First-principles data

| Crystal | System | Functional | Remark | Average initial-state O 1s core-level binding energy shift relative to the same atoms in the defect-free structure [eV] |
|---|---|---|---|---|
| InGaZnO4 in a low-density amorphous state at 5.24 g/cm³ | 9 O atoms (those within 4 Å of the defect) at interstitial H (charge -1; as H on metal; nearest metals Zn at 1.7 Å, Zn at 1.8 Å, In at 3.1 Å, In at 3.4 Å and Zn at 3.7 Å) | r2SCAN | not checked against measurements; a learned potential made the glass; the structure isn't a minimum in HSE06; usually not the lowest form at this charge; includes a lasting rearrangement of the glass; without the cell's charged background, about 0.2 eV higher per unit of positive charge | 0.02 |